Computed values

Sb4As2TeS3 in Cm, +1.6% uniaxial strain along [010]
functional: rev-vdW-DF2
energy relative to the unstrained structure: 1.180 meV per atom
axial stress under uniaxial loading (tensile positive): 0.928 GPa

InGa6As3Sb4 in R3m, -3% biaxial strain in the (0001) plane, other dimensions held
functional: r²SCAN
energy relative to the unstrained structure: 23.54 meV per atom
mean biaxial stress (tension positive): -4.860 GPa

C8H8N18O8 in P-1, #2, +2% (001) biaxial strain, out-of-plane dimension fixed
functional: r²SCAN+D3(BJ)
energy relative to the unstrained structure: 1.063 meV per atom
mean biaxial stress (tension positive): 0.844 GPa

Ti5Co2 in C2/c, #15, -1% uniaxial strain parallel to [010]
functional: PBEsol
energy relative to the unstrained structure: -0.048 meV per atom
axial stress under uniaxial loading (tensile positive): -0.637 GPa

inverse trirutile WV2O6, -0.75% uniaxial strain parallel to [100]
functional: PET-OMat-S (machine-learned potential)
energy relative to the unstrained structure: 0.282 meV per atom
axial stress under uniaxial loading (tensile positive): -1.076 GPa

LiAs3O8 in C2/m, #12, (001) in-plane biaxial strain of +3%
functional: r²SCAN
remark: doubtful: two programs disagree under PBEsol
energy relative to the unstrained structure: 15.11 meV per atom

MgHg2S3 in Cc, #9, +2.4% uniaxial strain parallel to [010]
functional: MACE-MPA-0 (machine-learned potential)
energy relative to the unstrained structure: 2.159 meV per atom
axial stress under uniaxial loading (tensile positive): 1.124 GPa

Ru4Rh3Co in Pm, #6, +1.6% (001) biaxial strain, out-of-plane dimension fixed
functional: PBEsol
remark: doubtful
energy relative to the unstrained structure: 14.04 meV per atom

Sc2InN in R-3m, #166, uniaxial ε_[0001] = +2%, ε_⊥ = 0
functional: SevenNet-0 (machine-learned potential)
energy relative to the unstrained structure: 3.909 meV per atom
axial stress under uniaxial loading (tensile positive): 3.510 GPa

Ga4NP2As in Cm, #8, -1.5% uniaxial strain parallel to [001]
functional: SOGGA
energy relative to the unstrained structure: 1.779 meV per atom
axial stress under uniaxial loading (tensile positive): -2.083 GPa

GaB5P6 in P3m1, #156, (10-10) in-plane biaxial strain of +3%
functional: SevenNet-l3i5 (machine-learned potential)
energy relative to the unstrained structure: 13.99 meV per atom
mean biaxial stress (tension positive): 5.888 GPa

Ga4SiC4 in P63mc, #186, (0001) in-plane biaxial strain of +0.75%
functional: r²SCAN
remark: doubtful: two programs disagree under PBEsol
energy relative to the unstrained structure: 1.900 meV per atom

In4PbGe3Te4 in Pm, #6, (001) in-plane biaxial strain of +2.25%
functional: r²SCAN+rVV10
remark: doubtful
energy relative to the unstrained structure: 7.436 meV per atom

NdGaO3 in Pnma, +3% biaxial strain in the (001) plane, other dimensions held
functional: PBEsol
remark: doubtful: the run may have ended in a false, metastable or unconverged electronic or spin state
energy relative to the unstrained structure: 46.26 meV per atom
mean biaxial stress (tension positive): 10.29 GPa

Fe2Pd2Ni3 in C2/m, #12, (001) in-plane biaxial strain of +1.6%
functional: PET-OMat-S (machine-learned potential)
energy relative to the unstrained structure: 2.272 meV per atom
mean biaxial stress (tension positive): 0.672 GPa

URh2Si2 in I4/mmm, +3.6% biaxial strain in the (110) plane
functional: SevenNet-l3i5 (machine-learned potential)
energy relative to the unstrained structure: 35.35 meV per atom
mean biaxial stress (tension positive): 8.947 GPa

Ba2WO5 in Pnma, #62, +2.25% shear, axes [001] and [100]
functional: PET-MAD-S 1.6+D3(BJ) (machine-learned potential)
energy relative to the unstrained structure: 1.233 meV per atom
τ: 1.158 GPa

MnIrPt6 in I4/mmm, #139, (001) in-plane biaxial strain of -1.2%
functional: PET-OMat-S (machine-learned potential)
energy relative to the unstrained structure: 3.027 meV per atom
mean biaxial stress (tension positive): -2.732 GPa

Hf2Sn3S2Se8 in P3m1, +3% biaxial strain in the (0001) plane
functional: r²SCAN+D3(BJ)
energy relative to the unstrained structure: 18.93 meV per atom
mean biaxial stress (tension positive): 3.866 GPa

InGaAl3P5 in R3m, #160, (0001) in-plane biaxial strain of +2.4%
functional: GFN1-xTB (tight binding)
energy relative to the unstrained structure: 10.79 meV per atom
mean biaxial stress (tension positive): 3.091 GPa

FeNi7B4 in Cmm2, #35, +3% shear, axes [001] and [010]
functional: HSE12
remark: doubtful
energy relative to the unstrained structure: 2.668 meV per atom
τ: 3.216 GPa

hexagonal close-packed aluminum, +3.6% shear, axes [0001] and [11-20]
functional: SevenNet-l3i5 (machine-learned potential)
energy relative to the unstrained structure: 0.895 meV per atom
τ: 0.469 GPa

Hg3S2Se in P63mc, +3% biaxial strain in the (0001) plane
functional: PBEsol
energy relative to the unstrained structure: 13.02 meV per atom
mean biaxial stress (tension positive): 2.599 GPa

ZrPd5Ga in P4/mmm, #123, -2% uniaxial strain parallel to [001]
functional: r²SCAN
remark: doubtful
energy relative to the unstrained structure: 2.295 meV per atom